According to RPA@r2SCAN, AuZn2 (Fm-3m) has an energy of formation of -0.13 eV per atom.

According to hybrid DFT (HSE06), VPdAu (Pmmm) (1 + 1 superlattice) (remark: doubtful: it includes the strain energy of another functional's geometry) has an energy of formation of -0.15 eV per atom.